Calculated properties

## Hf0.5Zr0.5O2:Al (Pca2₁, 12.5% cation-site substitution, 3.12% of O sites vacant for charge balance), (001) film at 0% biaxial strain, one quasi-random Hf14Zr14Al4O62 cell, uniform polarization reversal through the tetragonal structure
r2SCAN+rVV10 results
remark: not checked against measurements; a more distorted form of the stress-free polar phase is lower; the tetragonal structure is distorted; the reversed state isn't stable
Eb to reach the tetragonal phase: 4.6 meV per formula unit

## reaction HCOOH* → HCO* + OH* on Ru(0001) precovered with 1.3 cod per nm², 1.59 nm² cell, cod: 1,5-cyclooctadiene
harmonic transition-state theory on RPBE//rev-vdW-DF2 results
log10(kf/s⁻¹) at 200 °C: 7.3
log10(kf/s⁻¹) at 300 °C: 8.2
log10(kf/s⁻¹) at 400 °C: 8.8
log10 kb (s⁻¹ per site, unit coverages) at 300 °C: 7.3

## m-HfO2, C replacing O next to Zr replacing Hf, charge -1, spin 1/2, on the O site with 4 Hf at a mean 2.20 Å, about C1 symmetry, nucleus: Hf with 6 O at 2.08 to 2.24 Å and 1 C at 2.21 Å, 2.21 Å from the atom with the most spin
DD-PBE0 on HSE06 geometries results
remark: this charge is never the stable one; the isotropic part lacks core polarization
A_iso(¹⁷⁷Hf): -19.7 MHz
dipolar ¹⁷⁷Hf hyperfine coupling constant T (A∥ = a_iso + 2T): -0.70 MHz

## Al3Ir (space group P6_3/mmc), unsupported nanowire of diameter 0.45 nm with its axis along [0001], made, 8 atoms per repeat, as Al6Ir2
r²SCAN results
remark: not checked against measurements; partly reconstructed from the ideal cut; magnetic here, unlike the bulk, perhaps spuriously
per-atom excess energy E_exc vs. bulk (0 K): 1.609 eV/atom
effective surface energy γ_eff at 0 K (excess energy per nominal area): 1.89 J/m^2

## MgO, Re replacing Mg, net spin 2 μB at charge +3 and 3 μB at charge +2
r²SCAN results
remark: such values missed their lab check
relaxation energy in charge state +3, from the equilibrium geometry of charge state +2: 1.05 eV
Huang–Rhys factor on the q = +3 potential energy surface, starting from the q = +2 structure: 13
effective vibrational quantum ħΩ at charge +3 along the generalized coordinate Q between charge states +3 and +2: 77 meV
relaxation energy in charge state +2, from the equilibrium geometry of charge state +3: 1.14 eV
Huang–Rhys factor on the q = +2 potential energy surface, starting from the q = +3 structure: 14
effective vibrational quantum ħΩ at charge +2 along the generalized coordinate Q between charge states +3 and +2: 76 meV

## atomic Zr adsorbed on the Si-terminated surface of (130)-oriented C49 ZrSi2, ideal cut, lowest-energy termination
PBEsol + transition-state theory with r2SCAN vibrations results
remark: the same calculation in r2SCAN missed its lab check on pure metals' adatoms; its lowest form is Si vacancy plus Si adatom plus Zr adatom; a lower path may exist; may depend on the cell's size; uses lower magnetic states in which it wasn't relaxed; this ideal face wouldn't be stable in equilibrium
log10 D_defect (cm²/s) at 300 °C, ⊥ [001]: -22.9
log10 of the surface-layer thickness–diffusivity product for mass transport (δD, cm^3 s^-1), 100 °C, across [001], at exact stoichiometry: -67.7
log10 of the surface-layer thickness–diffusivity product for mass transport (δD, cm^3 s^-1), 300 °C, across [001], at exact stoichiometry: -46.7
log10 of the surface-layer thickness–diffusivity product for mass transport (δD, cm^3 s^-1), 400 °C, across [001], at exact stoichiometry: -40.9

## the aqueous cleavage of the Sn-N bond of SnF3-NHSn(OH)3 (a cluster model of the oxidised surface of a nitride of Sn) by acid hydrolysis with H3O⁺, 3 further explicit waters, etchant at 1 mol/L, hydrolysis
PBE0-D3(BJ)/SMD//B3LYP-D4 results
remark: this method missed its lab check; the metal has fewer neighbors than in many solids, so may react far more easily than its film; the metal may hold too few waters; ωB97M-V's barriers on metals are below measured ones; forms with a further bridge, which can be much lower, were left out
maximum Gibbs energy rise from the reactants or any minimum to a later transition state at 25 °C: 88.8 kJ/mol
log10 of the pseudo-first-order Eyring rate constant per bond in s⁻¹ at 25 °C and 1 mol/L etchant: -2.8

## amorphous gallium zinc oxide with an atomic Ga:Zn ratio of 5:1, O atom (neighbours Ga at 1.80 Å (which has 4 O), Ga at 1.82 Å (4 O), Zn at 1.97 Å (5 O)), defect-free, quenched sample 7
LAK ΔSCF on r2SCAN geometries results
remark: not checked against measurements; a learned potential made the glass
ΔBE(O 1s) relative to the O mean in the defect-free film: -0.34 eV

## oxidation of the Si–Ge bond in the SiGe cluster model SiH2(GeH3)-GeH3 by HO2⁻ in water, no further explicit waters, etchant at 1 mol/L, multistep oxidation
DLPNO-CCSD(T)/CBS//B3LYP-D4 plus ωB97M-V/SMD solvation results
remark: this method missed its lab check; another path, with a much lower barrier, may be taken instead; with so few waters the barrier may be far off; ωB97M-V's barriers for Ge and SiGe are far above those from measured etch rates
maximum Gibbs energy rise from the reactants or any minimum to a later transition state at 25 °C: 31.4 kJ/mol
log10 of the pseudo-first-order Eyring rate constant per bond in s⁻¹ at 25 °C and 1 mol/L etchant: 7.3

## ZrN (space group Fm-3m), Br at a vacancy trap on the N sublattice, Br next to 6 Zr and 12 N
r2SCAN+rVV10 on rescaled r2SCAN geometries results
remark: not checked against measurements; the small cell strains the interstitial, raising its energy
binding energy Eb between the vacancy and the Br interstitial (zero-point vibrations omitted, positive if binding is favourable): 5.99 eV
energy released when the vacancy captures an interstitial Br atom (positive if exothermic, with r²SCAN zero-point correction): 5.99 eV

## amorphous gallium zinc oxide with an atomic Ga:Zn ratio of 2:1, Ga atom (neighbours O at 1.86, 1.87, 1.87 and 1.88 Å; nearest metal Zn at 2.83 Å; 4.24 Å from the defect) at an O vacancy holding one H (charge 0; as H on metal; the missing O was bonded to 2 Ga and 1 Zn; nearest metals Zn at 1.7 Å, Ga at 1.8 Å, Ga at 2.2 Å, Zn at 3.8 Å and Zn at 3.8 Å)
LAK on r2SCAN geometries results
remark: a learned potential made the glass; the structure isn't a minimum in HSE06; it may ionize in a larger cell; this form is never the stable one in HSE06
local s spin magnetization inside the PAW sphere: 0.007 electrons
l = 1 projected spin population in the atom's PAW augmentation sphere: 0.004 electrons
d spin density integrated over the atom's PAW sphere: 0.001 electrons

## Zn atom inserted into amorphous SnO2, charge +2, Fermi level at mid-gap, mean over cells' lowest sites
r²SCAN results
remark: not checked against measurements; a learned potential made the glass
E_sol (ref. bulk Zn): -3.78 eV
solution energy relative to an isolated Zn atom: -5.25 eV

## monoclinic (P21/c) Hf0.5Zr0.5O2 with Zn on 6.25% of the cation sites and W on 6.25% of the cation sites, stress-free, one quasi-random Hf14Zr14Zn2W2O64 cell
r2SCAN+rVV10 results
remark: not checked against measurements
VRH bulk modulus: 169 GPa
shear modulus (Voigt–Reuss–Hill average): 89 GPa

## bare Si0.5Ge0.5(100), with buckled dimers (p(2×2)), N atom (bonded to 2 H and N, and to Si of the surface) of intact adsorbed N2H4, coverage 0.82 per nm²
r2SCAN ΔSCF on r2SCAN+rVV10 geometries results
remark: not checked against measurements; one random arrangement of the alloy
N 1s binding energy minus that of N bonded to 2 H and N in gaseous N2H4: 1.03 eV
initial-state contribution to the N 1s core-level shift relative to N bonded to 2 H and N in gas-phase N2H4: 3.95 eV
final-state contribution to the N 1s core-level shift relative to N bonded to 2 H and N in gas-phase N2H4: -2.92 eV

## wet-etch step in which liquid water breaks the Si-H bond of the silicon model cluster Si(SiH3)3-H, no further explicit waters, etchant at 1 mol/L, direct path with no adduct
ωB97M-V/SMD//B3LYP-D4 results
remark: this method missed its lab check
maximum Gibbs energy rise from the reactants or any minimum to a later transition state at 25 °C: 189.6 kJ/mol
lg(k/s⁻¹) per bond from Eyring theory in pure H2O at 25 °C: -20.4

## PtSSe/ZrS2 van der Waals bilayer midway between AbC AbC and AbC BcA stacking, upper PtSSe layer with Se facing ZrS2, S facing vacuum and Pt in between, sites lettered from the bottom, anions in capitals, strained to a common lattice
rev-vdW-DF2 results
remark: not checked against measurements
ΔV (top vacuum − bottom vacuum): -597.0 mV

## the first intermediate in the aqueous cleavage of the Si-Si bond of Si(OH)3-Si(SiH3)(GeH3)2 (a cluster model of SiGe) by HF, 3 further explicit waters, etchant at 1 mol/L, associative path; at this point: adduct
B3LYP-D4/C-PCM results
Si–Si_LG distance (LG: leaving group): 2.358 Å
Si–F bond distance (new bond): 1.757 Å
angle θ between the newly formed bond and the bond to the leaving group (LG): 90 °

## Cl-substituted α-quartz SiO2(0001) (7.0 O nm⁻² removed from the clean siloxane surface, 2 Cl added per O removed), reaction O(surface) + 2 HCl(g) → 2 Cl(surface) + H2O(g), 1.44 nm² cell
r2SCAN+rVV10 results
remark: not checked against measurements; a rebuilt layer, which a real surface needn't reach
mean energy change of the reaction on going from zero to this coverage: -0.07 eV
interval-averaged reaction energy (coverage from 4.9/nm² to the current coverage): 0.45 eV

## AlN, B replacing Al next to Y replacing Al, charge +1, spin 1/2, about Cs symmetry, nucleus: Y with 5 N at 2.15 to 2.96 Å, part of the defect, 2.96 Å from the atom with the most spin
DD-PBE0 on HSE06 geometries results
remark: the isotropic part lacks core polarization
⁸⁹Y Fermi contact coupling a_iso: 1.21 MHz
Y-89 axial HFCC b (A∥ = a_iso + 2b): -0.47 MHz

## HfO2:(Al,H) in the polar Pca2₁ phase, 6.25% cation-site Al and 3.12% anion-site H, stress-free, one quasi-random Hf30Al2O62H2 cell, uniform polarization reversal with the polar and spacer layers swapping roles
HSE06 on r2SCAN+rVV10 geometries results
remark: not checked against measurements; may be too low, as this method's own top may lie elsewhere; another path to the same state is lower
ferroelectric switching energy barrier: 54.3 meV per formula unit

## bare Rh(111) slab, Co atom (bonded to N and 3 C) of intact adsorbed Co(CO)3(NO), coverage 1.01 per nm²
r2SCAN on r2SCAN+rVV10 geometries results
remark: at best metastable, as a reacted form is lower
Bader atomic charge q(Co) in the electronic ground state: 0.63 e
QTAIM charge of Co in the presence of the core hole, including the hole's charge: 0.48 e
Bader electron gain ΔN of the adsorbate in response to core ionization (overestimates the transferred charge): 0.96

## Pt(CH3)2(CO)2 adsorbed on Pt(111)
RPBE//rev-vdW-DF2 results
remark: the same calculation in rev-vdW-DF2 missed its lab check
adsorption energy (negative values indicate binding): -1.11 eV
energy of formation from Pt(s), CH4(g), H2O(g) and H2(g): 5.03 eV

## ceria (CeO2) (space group Fm-3m), Sc on Ce's site, net spin 1 μB at charge 0 and 0 μB at charge -1
r2SCAN + one-dimensional multiphonon theory with HSE06 coupling results
remark: from an extrapolated curve; such values missed their lab check badly, and real capture can be far faster
hole-capture cross section of the -1 charge state at 300 K, direct multiphonon process: 1.2e-15 cm²

## Hf0.5Zr0.5O2:(Al,H) in the polar Pca2₁ phase, 6.25% cation-site Al and 3.12% anion-site H, stress-free, one quasi-random Hf15Zr15Al2O62H2 cell
r2SCAN+rVV10 results
remark: not checked against measurements
computed band gap (counting any defect levels): 4.5 eV